Relaxed structures from a DFT study of the reaction N-SiH2(NH2)* + NH3 → N-SiH(NH2)2* + H2 (co-reactant's ligand exchange; following N-H* + SiH2(NEt2)2 → N-SiH2(NEt2)* + HNEt2 and then N-SiH2(NEt2)* + NH3 → N-SiH2(NH2)* + HNEt2; the grafted Si is bonded to one NH of the surface) on β-Si3N4(0001) with 6.0 NH2 and 6.0 NH per nm²

They can include metastable forms, forms that only their symmetry keeps from distorting, and reference structures, such as a clean host or a free molecule. Many lattices were held, and may come from another functional. Learned potentials proposed many of the starting structures, and made any amorphous part.

A slab (49 H, 71 N and 46 Si atoms), relaxed in r2SCAN+rVV10 with the first 60 atoms held:
166
Lattice="13.1581 0 0 -6.5791 11.3953 0 0 0 25" pbc="T T F"
H 10.907 0.976 6
H 6.859 1.361 6
H 1.971 1.461 6
H 4.328 4.775 6
H 0.28 5.159 6
H 8.55 5.26 6
H -2.251 8.573 6
H 6.859 8.958 6
H 1.971 9.058 6
H 4.546 1.866 6.36
H -0.657 2.727 6.36
H 9.268 3.005 6.359
H -2.033 5.664 6.36
H 5.922 6.525 6.36
H 2.69 6.803 6.359
H 4.546 9.463 6.36
H -0.657 10.323 6.36
H -3.89 10.602 6.359
N 8.772 0 7.197
Si 10.487 0.212 7.197
Si 7.731 1.378 7.197
Si 1.52 2.207 7.197
N -0.203 2.392 7.197
N 4.609 2.426 7.197
N 8.752 2.779 7.197
N 2.193 3.798 7.197
Si 3.908 4.011 7.197
Si 1.152 5.177 7.197
Si 8.099 6.006 7.197
N -1.97 6.225 7.197
N 6.376 6.19 7.197
N 2.173 6.577 7.197
N -4.386 7.597 7.197
Si -2.672 7.809 7.197
Si 7.731 8.975 7.197
Si 1.52 9.804 7.197
N -0.203 9.989 7.197
N 4.609 10.023 7.197
N -4.406 10.375 7.197
N 4.386 0 8.649
N 10.985 1.02 8.649
N 1.97 1.372 8.649
N 6.782 1.406 8.649
Si 5.059 1.591 8.649
Si -1.152 2.42 8.649
Si 9.251 3.586 8.649
N -2.193 3.798 8.649
N 4.406 4.818 8.649
N 0.203 5.205 8.649
N 8.549 5.171 8.649
Si -1.52 5.39 8.649
Si 5.427 6.218 8.649
Si 2.672 7.384 8.649
N 4.386 7.597 8.649
N -2.173 8.617 8.649
N 1.97 8.969 8.649
N 6.782 9.003 8.649
Si 5.059 9.188 8.649
Si -1.152 10.017 8.649
Si -3.908 11.183 8.649
Si 10.494 0.2 10.104
Si 7.739 1.386 10.102
Si 1.504 2.207 10.103
N -0.221 2.391 10.097
N 4.618 2.414 10.095
N 8.76 2.79 10.093
N 2.192 3.798 10.132
Si 3.914 3.998 10.102
Si 1.16 5.189 10.101
Si 8.086 6.009 10.1
N -1.962 6.211 10.095
N 6.361 6.189 10.094
N 2.182 6.59 10.094
N -4.385 7.598 10.131
Si -2.664 7.798 10.102
Si 7.739 8.987 10.101
Si 1.506 9.802 10.107
N -0.219 9.989 10.092
N 4.619 10.01 10.096
N -4.4 10.39 10.094
N 2.194 11.392 10.131
Si 9.244 3.603 11.548
Si -1.166 10.012 11.55
N 4.384 0.005 11.638
N 10.991 0.998 11.562
N 1.946 1.374 11.557
N 6.799 1.419 11.555
Si 5.08 1.589 11.556
Si -1.165 2.404 11.56
N 4.413 4.799 11.556
N 0.216 5.219 11.556
N 8.534 5.178 11.553
Si -1.505 5.384 11.555
Si 5.416 6.204 11.555
Si 2.669 7.402 11.554
N 4.388 7.596 11.647
N -2.166 8.601 11.555
N 1.942 8.969 11.566
N 6.798 9.013 11.556
Si 5.078 9.182 11.554
Si -3.912 11.201 11.554
N 10.964 3.797 11.651
N -0.159 2.43 12.945
N 4.574 2.452 12.939
N 8.739 2.729 12.927
N -2.019 6.249 12.935
N 6.424 6.221 12.935
N 2.196 6.505 12.934
N -0.166 10.04 12.927
N 4.571 10.052 12.932
N -4.397 10.32 12.935
Si 10.471 0.221 13.03
Si 7.718 1.358 13.026
Si 1.538 2.205 13.022
Si 3.902 4.018 13.019
Si 1.149 5.154 13.014
Si 8.118 6.009 13.016
Si -2.677 7.825 13.017
Si 7.73 8.961 13.016
Si 1.523 9.809 13.035
N 2.196 3.793 13.182
N -4.381 7.596 13.185
N 2.192 11.393 13.178
H 4.178 1.818 13.634
H 9.457 2.777 13.643
H -0.469 3.152 13.599
H -2.433 5.616 13.62
H 2.98 6.41 13.585
H 6.082 6.896 13.621
H -3.641 10.28 13.62
H -0.512 10.714 13.61
H 4.251 9.426 13.668
H 1.801 7.913 14.268
N 6.755 1.287 14.445
N 2.1 1.37 14.426
N 4.335 4.933 14.42
N 0.143 5.094 14.419
N 8.665 5.17 14.43
N -2.22 8.721 14.424
N 1.934 8.911 14.44
N 6.733 8.908 14.432
N 10.962 0.984 14.494
H 11.841 1.48 14.526
H -0.518 5.851 14.536
H -1.23 8.909 14.53
H 1.778 0.42 14.555
H 8.28 4.248 14.584
H 5.314 5.139 14.561
H 6.107 9.693 14.565
H 6.108 2.03 14.66
H 10.269 1.36 15.124
H 7.214 0.888 15.258
H 2.021 1.902 15.283
H 3.888 4.637 15.278
H 0.651 4.922 15.278
H 8.61 5.727 15.273
H -2.62 8.368 15.285
H 7.26 8.725 15.278
H 4.285 10.697 15.91
Si 2.373 9.291 16.05
N 3.949 9.865 16.392
H 4.682 9.172 16.459
H 0.33 10.419 16.463
N 1.323 10.55 16.602
H 2.274 7.996 16.785
H 1.495 10.91 17.531

A slab (49 H, 71 N and 46 Si atoms), relaxed in r2SCAN+rVV10 with the first 60 atoms held:
166
Lattice="13.1581 0 0 -6.5791 11.3953 0 0 0 25" pbc="T T F"
H 10.907 0.976 6
H 6.859 1.361 6
H 1.971 1.461 6
H 4.328 4.775 6
H 0.28 5.159 6
H 8.55 5.26 6
H -2.251 8.573 6
H 6.859 8.958 6
H 1.971 9.058 6
H 4.546 1.866 6.36
H -0.657 2.727 6.36
H 9.268 3.005 6.359
H -2.033 5.664 6.36
H 5.922 6.525 6.36
H 2.69 6.803 6.359
H 4.546 9.463 6.36
H -0.657 10.323 6.36
H -3.89 10.602 6.359
N 8.772 0 7.197
Si 10.487 0.212 7.197
Si 7.731 1.378 7.197
Si 1.52 2.207 7.197
N -0.203 2.392 7.197
N 4.609 2.426 7.197
N 8.752 2.779 7.197
N 2.193 3.798 7.197
Si 3.908 4.011 7.197
Si 1.152 5.177 7.197
Si 8.099 6.006 7.197
N -1.97 6.225 7.197
N 6.376 6.19 7.197
N 2.173 6.577 7.197
N -4.386 7.597 7.197
Si -2.672 7.809 7.197
Si 7.731 8.975 7.197
Si 1.52 9.804 7.197
N -0.203 9.989 7.197
N 4.609 10.023 7.197
N -4.406 10.375 7.197
N 4.386 0 8.649
N 10.985 1.02 8.649
N 1.97 1.372 8.649
N 6.782 1.406 8.649
Si 5.059 1.591 8.649
Si -1.152 2.42 8.649
Si 9.251 3.586 8.649
N -2.193 3.798 8.649
N 4.406 4.818 8.649
N 0.203 5.205 8.649
N 8.549 5.171 8.649
Si -1.52 5.39 8.649
Si 5.427 6.218 8.649
Si 2.672 7.384 8.649
N 4.386 7.597 8.649
N -2.173 8.617 8.649
N 1.97 8.969 8.649
N 6.782 9.003 8.649
Si 5.059 9.188 8.649
Si -1.152 10.017 8.649
Si -3.908 11.183 8.649
Si 10.492 0.201 10.102
Si 7.739 1.389 10.103
Si 1.505 2.208 10.102
N -0.219 2.392 10.094
N 4.618 2.414 10.095
N 8.761 2.792 10.095
N 2.192 3.798 10.133
Si 3.914 3.998 10.101
Si 1.158 5.189 10.102
Si 8.086 6.006 10.103
N -1.962 6.212 10.094
N 6.361 6.19 10.094
N 2.182 6.589 10.093
N -4.386 7.597 10.135
Si -2.665 7.798 10.102
Si 7.738 8.988 10.102
Si 1.505 9.803 10.104
N -0.219 9.988 10.093
N 4.617 10.01 10.095
N -4.4 10.39 10.095
N 2.193 11.393 10.131
N 4.385 0.004 11.641
N 10.991 1.001 11.555
N 1.949 1.376 11.556
N 6.798 1.421 11.555
Si 5.081 1.589 11.556
Si -1.164 2.408 11.556
Si 9.244 3.599 11.559
N 10.964 3.798 11.645
N 4.412 4.8 11.555
N 0.214 5.223 11.556
N 8.529 5.174 11.558
Si -1.507 5.384 11.555
Si 5.417 6.206 11.554
Si 2.67 7.399 11.551
N 4.387 7.597 11.646
N -2.168 8.601 11.557
N 1.942 8.966 11.561
N 6.795 9.018 11.557
Si 5.074 9.184 11.554
Si -1.165 10.01 11.552
Si -3.911 11.201 11.554
N -0.156 2.43 12.935
N 4.569 2.453 12.937
N 8.753 2.724 12.941
N -2.025 6.248 12.935
N 6.422 6.225 12.937
N 2.197 6.506 12.935
N -0.165 10.035 12.933
N 4.555 10.049 12.933
N -4.397 10.321 12.937
Si 10.474 0.233 13.023
Si 7.721 1.364 13.027
Si 1.537 2.209 13.019
Si 3.901 4.019 13.017
Si 1.145 5.154 13.016
Si 8.115 6.007 13.021
Si -2.683 7.823 13.017
Si 7.726 8.963 13.017
Si 1.528 9.818 13.02
N 2.196 3.796 13.183
N -4.388 7.599 13.19
N 2.192 11.393 13.172
H 4.174 1.819 13.632
H 9.506 2.669 13.63
H -0.496 3.106 13.62
H -2.449 5.614 13.615
H 2.987 6.399 13.577
H 6.076 6.897 13.623
H 4.183 9.417 13.638
H -3.639 10.276 13.619
H -0.496 10.739 13.596
H 1.817 7.905 14.221
N 10.915 1.127 14.429
N 6.732 1.275 14.429
N 2.094 1.373 14.426
N 4.338 4.933 14.419
N 0.144 5.103 14.421
N 8.674 5.176 14.427
N -2.218 8.72 14.424
N 1.962 8.901 14.418
N 6.719 8.929 14.433
H 1.78 0.42 14.548
H 11.898 1.352 14.511
H -0.531 5.848 14.531
H -1.226 8.915 14.495
H 6.102 9.727 14.53
H 6.095 2.029 14.637
H 8.382 4.216 14.555
H 5.321 5.129 14.557
H 10.588 0.645 15.263
H 7.184 0.887 15.251
H 2.007 1.904 15.283
H 3.897 4.623 15.276
H 0.647 4.936 15.283
H 8.605 5.705 15.287
H -2.579 8.331 15.287
H 7.257 8.786 15.281
Si 2.131 9.249 16.069
H 4.473 9.356 16.285
H 0.022 10.278 16.346
N 3.667 9.95 16.445
N 0.989 10.431 16.604
H 1.965 7.929 16.752
H 3.775 10.411 17.34
H 1.026 10.75 17.563

A slab (49 H, 71 N and 46 Si atoms), relaxed in r2SCAN+rVV10 with the first 60 atoms held:
166
Lattice="13.1581 0 0 -6.5791 11.3953 0 0 0 25" pbc="T T F"
H 10.907 0.976 6
H 6.859 1.361 6
H 1.971 1.461 6
H 4.328 4.775 6
H 0.28 5.159 6
H 8.55 5.26 6
H -2.251 8.573 6
H 6.859 8.958 6
H 1.971 9.058 6
H 4.546 1.866 6.36
H -0.657 2.727 6.36
H 9.268 3.005 6.359
H -2.033 5.664 6.36
H 5.922 6.525 6.36
H 2.69 6.803 6.359
H 4.546 9.463 6.36
H -0.657 10.323 6.36
H -3.89 10.602 6.359
N 8.772 0 7.197
Si 10.487 0.212 7.197
Si 7.731 1.378 7.197
Si 1.52 2.207 7.197
N -0.203 2.392 7.197
N 4.609 2.426 7.197
N 8.752 2.779 7.197
N 2.193 3.798 7.197
Si 3.908 4.011 7.197
Si 1.152 5.177 7.197
Si 8.099 6.006 7.197
N -1.97 6.225 7.197
N 6.376 6.19 7.197
N 2.173 6.577 7.197
N -4.386 7.597 7.197
Si -2.672 7.809 7.197
Si 7.731 8.975 7.197
Si 1.52 9.804 7.197
N -0.203 9.989 7.197
N 4.609 10.023 7.197
N -4.406 10.375 7.197
N 4.386 0 8.649
N 10.985 1.02 8.649
N 1.97 1.372 8.649
N 6.782 1.406 8.649
Si 5.059 1.591 8.649
Si -1.152 2.42 8.649
Si 9.251 3.586 8.649
N -2.193 3.798 8.649
N 4.406 4.818 8.649
N 0.203 5.205 8.649
N 8.549 5.171 8.649
Si -1.52 5.39 8.649
Si 5.427 6.218 8.649
Si 2.672 7.384 8.649
N 4.386 7.597 8.649
N -2.173 8.617 8.649
N 1.97 8.969 8.649
N 6.782 9.003 8.649
Si 5.059 9.188 8.649
Si -1.152 10.017 8.649
Si -3.908 11.183 8.649
Si 10.492 0.201 10.101
Si 7.738 1.389 10.104
Si 1.505 2.207 10.102
N -0.219 2.393 10.094
N 4.619 2.414 10.096
N 8.759 2.792 10.094
N 2.193 3.798 10.133
Si 3.914 3.998 10.102
Si 1.158 5.188 10.102
Si 8.086 6.006 10.102
N -1.963 6.212 10.094
N 6.361 6.19 10.094
N 2.183 6.589 10.093
N -4.386 7.597 10.133
Si -2.665 7.798 10.102
Si 7.739 8.987 10.102
Si 1.505 9.804 10.101
N -0.22 9.988 10.093
N 4.618 10.011 10.094
N -4.399 10.39 10.095
N 2.193 11.393 10.131
N 4.385 0.002 11.646
N 10.991 1.003 11.553
N 1.951 1.375 11.556
N 6.798 1.418 11.558
Si 5.081 1.588 11.559
Si -1.164 2.409 11.556
Si 9.241 3.598 11.559
N 10.961 3.797 11.647
N 4.412 4.803 11.556
N 0.213 5.22 11.556
N 8.529 5.174 11.557
Si -1.508 5.384 11.555
Si 5.419 6.208 11.555
Si 2.671 7.4 11.55
N 4.389 7.599 11.649
N -2.169 8.601 11.556
N 1.948 8.968 11.555
N 6.796 9.017 11.556
Si 5.077 9.187 11.554
Si -1.164 10.008 11.553
Si -3.911 11.199 11.556
N -0.155 2.428 12.934
N 4.571 2.455 12.941
N 8.743 2.726 12.941
N -2.024 6.249 12.935
N 6.42 6.22 12.94
N 2.196 6.504 12.931
N -0.159 10.023 12.931
N 4.565 10.056 12.934
N -4.403 10.322 12.94
Si 10.476 0.235 13.02
Si 7.719 1.36 13.033
Si 1.537 2.208 13.018
Si 3.899 4.022 13.015
Si 1.144 5.153 13.016
Si 8.116 6.006 13.02
Si -2.683 7.824 13.017
Si 7.724 8.962 13.02
Si 1.533 9.813 13.016
N 2.196 3.795 13.182
N 8.77 7.598 13.186
N 2.196 11.392 13.181
H 4.16 1.82 13.628
H 9.499 2.679 13.627
H -0.495 3.104 13.62
H -2.446 5.615 13.616
H 2.98 6.405 13.579
H 6.087 6.909 13.615
H 4.186 9.417 13.63
H -3.644 10.274 13.621
H -0.497 10.708 13.609
H 1.815 7.916 14.259
N 10.913 1.154 14.413
N 6.74 1.262 14.438
N 2.096 1.375 14.427
N 4.334 4.931 14.432
N 0.145 5.106 14.423
N 8.676 5.174 14.426
N -2.229 8.725 14.423
N 1.995 8.912 14.406
N 6.717 8.892 14.427
H 1.784 0.42 14.549
H 11.894 1.364 14.538
H 5.323 5.127 14.539
H -0.528 5.855 14.519
H -1.242 8.931 14.522
H 8.373 4.219 14.561
H 6.069 9.656 14.574
H 6.069 1.979 14.662
H 7.117 0.777 15.244
H 10.496 0.81 15.268
H 1.999 1.906 15.283
H 3.954 4.525 15.279
H 0.662 4.978 15.285
H 8.62 5.708 15.283
H -2.619 8.364 15.284
H 7.219 8.673 15.278
Si 2.351 9.34 16.01
H 3.529 10.252 16.097
H 3.193 7.147 16.305
N 2.611 7.822 16.788
N 1.125 10.283 16.766
H 0.202 9.896 16.908
H 1.369 10.905 17.523
H 2.813 7.804 17.777

A slab (49 H, 71 N and 46 Si atoms), relaxed in r2SCAN+rVV10 with the first 60 atoms held:
166
Lattice="13.1581 0 0 -6.5791 11.3953 0 0 0 25" pbc="T T F"
H 10.907 0.976 6
H 6.859 1.361 6
H 1.971 1.461 6
H 4.328 4.775 6
H 0.28 5.159 6
H 8.55 5.26 6
H -2.251 8.573 6
H 6.859 8.958 6
H 1.971 9.058 6
H 4.546 1.866 6.36
H -0.657 2.727 6.36
H 9.268 3.005 6.359
H -2.033 5.664 6.36
H 5.922 6.525 6.36
H 2.69 6.803 6.359
H 4.546 9.463 6.36
H -0.657 10.323 6.36
H -3.89 10.602 6.359
N 8.772 0 7.197
Si 10.487 0.212 7.197
Si 7.731 1.378 7.197
Si 1.52 2.207 7.197
N -0.203 2.392 7.197
N 4.609 2.426 7.197
N 8.752 2.779 7.197
N 2.193 3.798 7.197
Si 3.908 4.011 7.197
Si 1.152 5.177 7.197
Si 8.099 6.006 7.197
N -1.97 6.225 7.197
N 6.376 6.19 7.197
N 2.173 6.577 7.197
N -4.386 7.597 7.197
Si -2.672 7.809 7.197
Si 7.731 8.975 7.197
Si 1.52 9.804 7.197
N -0.203 9.989 7.197
N 4.609 10.023 7.197
N -4.406 10.375 7.197
N 4.386 0 8.649
N 10.985 1.02 8.649
N 1.97 1.372 8.649
N 6.782 1.406 8.649
Si 5.059 1.591 8.649
Si -1.152 2.42 8.649
Si 9.251 3.586 8.649
N -2.193 3.798 8.649
N 4.406 4.818 8.649
N 0.203 5.205 8.649
N 8.549 5.171 8.649
Si -1.52 5.39 8.649
Si 5.427 6.218 8.649
Si 2.672 7.384 8.649
N 4.386 7.597 8.649
N -2.173 8.617 8.649
N 1.97 8.969 8.649
N 6.782 9.003 8.649
Si 5.059 9.188 8.649
Si -1.152 10.017 8.649
Si -3.908 11.183 8.649
Si 10.493 0.2 10.104
Si 7.739 1.386 10.102
Si 1.504 2.207 10.103
N -0.221 2.391 10.097
N 4.618 2.414 10.095
N 8.76 2.79 10.093
N 2.193 3.798 10.132
Si 3.914 3.998 10.102
Si 1.16 5.189 10.101
Si 8.086 6.009 10.1
N -1.962 6.211 10.095
N 6.361 6.189 10.094
N 2.182 6.591 10.094
N -4.385 7.598 10.131
Si -2.664 7.798 10.102
Si 7.739 8.987 10.101
Si 1.505 9.802 10.107
N -0.219 9.989 10.092
N 4.619 10.01 10.096
N -4.4 10.39 10.094
N 2.194 11.392 10.131
Si 9.244 3.603 11.548
N 4.383 0.005 11.639
N 10.99 0.999 11.562
N 1.946 1.374 11.557
N 6.798 1.419 11.554
Si 5.08 1.588 11.556
Si -1.165 2.404 11.56
N 4.412 4.799 11.556
N 0.216 5.219 11.556
N 8.535 5.178 11.553
Si -1.505 5.384 11.554
Si 5.417 6.205 11.554
Si 2.669 7.402 11.554
N 4.388 7.596 11.647
N -2.166 8.601 11.555
N 1.942 8.969 11.566
N 6.798 9.012 11.556
Si 5.078 9.183 11.554
Si -1.166 10.011 11.55
Si -3.912 11.2 11.554
N 10.964 3.797 11.651
N -0.16 2.43 12.945
N 4.574 2.452 12.939
N 8.737 2.73 12.927
N -2.018 6.249 12.935
N 6.424 6.22 12.935
N 2.197 6.505 12.934
N -0.166 10.039 12.927
N 4.572 10.053 12.932
N -4.398 10.32 12.935
Si 10.471 0.221 13.03
Si 7.718 1.358 13.026
Si 1.537 2.205 13.022
Si 3.902 4.018 13.018
Si 1.15 5.155 13.014
Si 8.118 6.008 13.016
Si -2.677 7.825 13.018
Si 7.73 8.96 13.017
Si 1.523 9.81 13.035
N 2.196 3.793 13.182
N -4.381 7.596 13.186
N 2.192 11.393 13.177
H 4.177 1.819 13.634
H 9.451 2.783 13.646
H -0.47 3.153 13.599
H -2.43 5.616 13.621
H 2.981 6.41 13.585
H 6.083 6.895 13.62
H -3.642 10.281 13.62
H -0.513 10.713 13.61
H 4.254 9.428 13.669
H 1.803 7.915 14.271
N 6.756 1.289 14.445
N 2.099 1.371 14.426
N 4.335 4.933 14.42
N 0.144 5.096 14.42
N 8.665 5.17 14.43
N -2.22 8.72 14.425
N 1.935 8.913 14.441
N 6.733 8.904 14.432
N 10.96 0.984 14.495
H 11.838 1.482 14.528
H -0.514 5.855 14.538
H -1.23 8.906 14.535
H 1.774 0.422 14.557
H 8.274 4.251 14.594
H 5.315 5.138 14.561
H 6.11 9.69 14.575
H 6.108 2.031 14.661
H 10.264 1.363 15.12
H 7.213 0.886 15.258
H 2.019 1.905 15.282
H 3.89 4.632 15.277
H 0.654 4.923 15.278
H 8.624 5.732 15.272
H -2.626 8.373 15.284
H 7.257 8.705 15.276
H 4.283 10.705 15.906
Si 2.372 9.296 16.051
N 3.947 9.875 16.392
H 4.68 9.184 16.466
H 0.325 10.418 16.464
N 1.319 10.553 16.6
H 2.275 8.003 16.787
H 1.492 10.916 17.528

A slab (49 H, 71 N and 46 Si atoms), relaxed in r2SCAN+rVV10 with the first 60 atoms held:
166
Lattice="13.1581 0 0 -6.5791 11.3953 0 0 0 25" pbc="T T F"
H 10.907 0.976 6
H 6.859 1.361 6
H 1.971 1.461 6
H 4.328 4.775 6
H 0.28 5.159 6
H 8.55 5.26 6
H -2.251 8.573 6
H 6.859 8.958 6
H 1.971 9.058 6
H 4.546 1.866 6.36
H -0.657 2.727 6.36
H 9.268 3.005 6.359
H -2.033 5.664 6.36
H 5.922 6.525 6.36
H 2.69 6.803 6.359
H 4.546 9.463 6.36
H -0.657 10.323 6.36
H -3.89 10.602 6.359
N 8.772 0 7.197
Si 10.487 0.212 7.197
Si 7.731 1.378 7.197
Si 1.52 2.207 7.197
N -0.203 2.392 7.197
N 4.609 2.426 7.197
N 8.752 2.779 7.197
N 2.193 3.798 7.197
Si 3.908 4.011 7.197
Si 1.152 5.177 7.197
Si 8.099 6.006 7.197
N -1.97 6.225 7.197
N 6.376 6.19 7.197
N 2.173 6.577 7.197
N -4.386 7.597 7.197
Si -2.672 7.809 7.197
Si 7.731 8.975 7.197
Si 1.52 9.804 7.197
N -0.203 9.989 7.197
N 4.609 10.023 7.197
N -4.406 10.375 7.197
N 4.386 0 8.649
N 10.985 1.02 8.649
N 1.97 1.372 8.649
N 6.782 1.406 8.649
Si 5.059 1.591 8.649
Si -1.152 2.42 8.649
Si 9.251 3.586 8.649
N -2.193 3.798 8.649
N 4.406 4.818 8.649
N 0.203 5.205 8.649
N 8.549 5.171 8.649
Si -1.52 5.39 8.649
Si 5.427 6.218 8.649
Si 2.672 7.384 8.649
N 4.386 7.597 8.649
N -2.173 8.617 8.649
N 1.97 8.969 8.649
N 6.782 9.003 8.649
Si 5.059 9.188 8.649
Si -1.152 10.017 8.649
Si -3.908 11.183 8.649
Si 10.492 0.201 10.102
Si 7.738 1.384 10.102
Si 1.504 2.208 10.103
N -0.221 2.392 10.097
N 4.617 2.413 10.095
N 8.76 2.789 10.095
N 2.193 3.798 10.132
Si 3.914 3.997 10.101
Si 1.159 5.188 10.101
Si 8.087 6.011 10.099
N -1.961 6.212 10.095
N 6.362 6.19 10.093
N 2.183 6.589 10.092
N -4.384 7.6 10.129
Si -2.663 7.799 10.103
Si 7.739 8.989 10.101
Si 1.505 9.802 10.105
N -0.22 9.988 10.094
N 4.619 10.01 10.095
N -4.4 10.391 10.095
N 2.194 11.391 10.125
Si 9.245 3.607 11.547
Si 2.672 7.4 11.55
N 4.382 0.004 11.642
N 10.988 1 11.558
N 1.948 1.377 11.557
N 6.796 1.415 11.554
Si 5.08 1.588 11.557
Si -1.165 2.404 11.56
N 4.414 4.798 11.555
N 0.217 5.221 11.557
N 8.541 5.185 11.551
Si -1.504 5.385 11.555
Si 5.418 6.203 11.553
N 4.39 7.596 11.644
N -2.167 8.601 11.556
N 1.944 8.967 11.563
N 6.798 9.013 11.557
Si 5.079 9.183 11.553
Si -1.166 10.011 11.553
Si -3.913 11.201 11.556
N 10.964 3.798 11.653
N -0.156 2.429 12.942
N 4.582 2.453 12.945
N 8.717 2.744 12.924
N 6.425 6.216 12.934
N -2.018 6.252 12.935
N 2.206 6.503 12.932
N -0.166 10.036 12.932
N 4.57 10.05 12.933
N -4.403 10.322 12.939
Si 10.469 0.217 13.024
Si 7.715 1.361 13.027
Si 1.54 2.208 13.022
Si 3.906 4.018 13.019
Si 1.15 5.156 13.016
Si 8.118 6.012 13.013
Si -2.676 7.828 13.022
Si 7.725 8.96 13.02
Si 1.525 9.818 13.025
N 8.77 0.006 13.146
N 2.2 3.796 13.181
N -4.382 7.598 13.187
H 4.178 1.82 13.637
H -0.484 3.117 13.622
H -2.405 5.616 13.631
H 2.997 6.391 13.573
H 6.085 6.893 13.618
H 4.202 9.421 13.644
H -3.642 10.274 13.619
H -0.512 10.706 13.619
H 9.328 2.932 13.708
H 1.9 7.916 14.183
N 2.102 1.375 14.425
N 4.336 4.94 14.418
N 0.15 5.11 14.426
N 8.647 5.172 14.44
N -2.232 8.725 14.427
N 1.986 8.912 14.411
N 6.722 8.892 14.432
N 10.994 0.913 14.518
H 11.96 1.226 14.508
N 6.781 1.272 14.462
H -0.493 5.885 14.532
H 1.796 0.419 14.552
H 5.316 5.135 14.57
H -1.252 8.931 14.568
H 6.085 9.666 14.579
H 6.107 1.98 14.703
H 8.162 4.31 14.657
H 10.424 1.64 14.931
H 7.243 0.842 15.259
H 2.026 1.905 15.284
H 3.868 4.666 15.272
H 0.684 4.985 15.279
H 8.667 5.771 15.257
H -2.666 8.413 15.286
H 7.238 8.689 15.279
H 3.126 11.179 15.924
Si 1.882 9.165 16.095
H 3.7 7.65 16.383
N 2.304 10.805 16.396
H 0.54 9.011 16.73
N 2.784 7.854 16.761
H 2.274 11.126 17.355
H 2.761 7.672 17.754
